With r²SCAN, we obtain for Zn2GeSiN4 in P21 a modulus of rigidity (G) of 114 GPa and a Young's modulus E of 288 GPa.

With r²SCAN+rVV10, we obtain for Ag2InGaSe4 in I-4 a modulus of rigidity (G) of 13 GPa and a Young's modulus E of 37 GPa.

With r²SCAN+rVV10, we obtain for SrPtGe in No. 198 a modulus of rigidity (G) of 23 GPa and a Young's modulus E of 62 GPa.

With r²SCAN+rVV10, we obtain for Mg6Se5S in No. 12 a modulus of rigidity (G) of 49 GPa and a Young's modulus E of 120 GPa.

With r²SCAN, we obtain for inverse perovskite Tm3InN a modulus of rigidity (G) of 78 GPa and a Young's modulus E of 186 GPa.

With r²SCAN, we obtain for Mn24Fe5 in Fmm2 a modulus of rigidity (G) of 45 GPa and a Young's modulus E of 111 GPa.

With r²SCAN, we obtain for Hf3TaC4 in No. 166 a modulus of rigidity (G) of 212 GPa and a Young's modulus E of 504 GPa.

Calculations on Ti2AlB2 in No. 187 with r²SCAN yield a modulus of rigidity (G) of 148 GPa and a Young's modulus E of 341 GPa.

Calculations on Ga4GeSb2Se in No. 121 with r²SCAN+rVV10 yield a modulus of rigidity (G) of 35 GPa and a Young's modulus E of 87 GPa.

With r²SCAN, we obtain for NaMg4Ag5 in No. 123 a modulus of rigidity (G) of 22 GPa and a Young's modulus E of 57 GPa.

With r²SCAN, we obtain for Ce5Zr3O16 in No. 21 a modulus of rigidity (G) of 52 GPa and a Young's modulus E of 140 GPa.

With r²SCAN, we obtain for InGa2Te3 in C2/m a modulus of rigidity (G) of 10 GPa and a Young's modulus E of 24 GPa.